{"formula": "Sr3LaAl8", "sg": "Pmma", "xc": "r²SCAN", "remark": "the magnetic order is undecided", "largest local moment [Bohr magnetons]": 0.20, "magnetic polarization J [T]": 0.03, "absolute value of the spin polarization at EF [%]": 5}
{"formula": "As4BeGa2Li2Zn(201) surface", "sg": "P-4m2", "xc": "r2SCAN+rVV10", "surface energy γ [J/m^2]": 0.84}
{"formula": "Ir7Si4", "sg": "R-3m", "xc": "r²SCAN", "average volume per atom [A^3/atom]": 14.4}
{"formula": "La2Ir", "sg": "P42/mnm", "xc": "r²SCAN", "heat of formation [eV per atom]": -0.68}
{"formula": "LuPaO4", "sg": "P4/mmm", "xc": "HSE06", "average volume per atom [A^3/atom]": 12.5}
{"formula": "RhPt2", "sg": "P-3m1", "case": "(0001) surface", "xc": "r2SCAN+rVV10", "surface energy γ [J/m^2]": 1.87}
{"formula": "GaO4V(011) surface", "sg": "C2221", "case": "on: cation", "xc": "r²SCAN", "energy of adsorption of H2O at a metal or metalloid ion site [eV]": -1.63, "energy of adsorption of NH3 at a metal or metalloid ion site [eV]": -2.16, "ΔΔE_ads(H2O − NH3) at a metal/metalloid ion site [eV]": 0.53}
{"formula": "Ge2Hf5O20Si3", "sg": "I-4", "case": "Ni_i", "xc": "r2SCAN, against HSE06's band edges", "donor ionization energy [eV]": 2.94, "energy separation between the deepest defect level and the nearest band edge [eV]": 3.31, "acceptor ionisation energy (EA − EV) [eV]": 5.14}